DFT results

[r2SCAN] MgInGaO₄ in #160: shear modulus = 67 GPa, Young's modulus = 177 GPa
[r²SCAN+rVV10] Zn₃Fe₂Al₄Te₁₂ in #8: shear modulus = 15 GPa, Young's modulus = 38 GPa
[r2SCAN] KTa₃₆W₄Te₁₀ in #87, non-spin-polarized: shear modulus = 25.3 GPa, Young's modulus = 63.2 GPa
[r2SCAN] SrCdHf₂O₆ in #63: shear modulus = 98 GPa, Young's modulus = 249 GPa
[r2SCAN] Ti₆CrFe₅N₂ in #99: shear modulus = 95 GPa, Young's modulus = 234 GPa
[r²SCAN+U] CdInSnMoO₆ in #146: shear modulus = 71 GPa, Young's modulus = 187 GPa
[r2SCAN] BaIn₂Ge₂As₂ in #166: shear modulus = 35 GPa, Young's modulus = 86 GPa
[r²SCAN+U] LiMgZnCoMn₂O₈ in #19: shear modulus = 80 GPa, Young's modulus = 206 GPa
[r²SCAN+rVV10] CrTeI in #11: shear modulus = 15 GPa, Young's modulus = 37 GPa
[r2SCAN] GeO2 in C2/m: shear modulus = 42 GPa, Young's modulus = 112 GPa; vs measured: GeO2 (amorphous, vitreous): Young's modulus = 45 GPa (77 K); GeO2 (rutile structure, P42/mnm): shear modulus = 150.8 GPa (298 K, isotropic average)
[r²SCAN+rVV10] AlP3O6N2 in C2: shear modulus = 46 GPa, Young's modulus = 93 GPa
[r2SCAN] HfNbMoAu in #129: shear modulus = 49 GPa, Young's modulus = 136 GPa